Simulation summary

We ran LDA on PBEsol geometries on randomly placed Si atoms on Co sites in Co (space group P63/mmc) (6.2 per 100 lattice sites, begun with parallel moments) and found that its mean absolute local magnetic moment is 1.29 μ_B and its maximum magnitude of the on-site magnetic moment is 1.52 μ_B.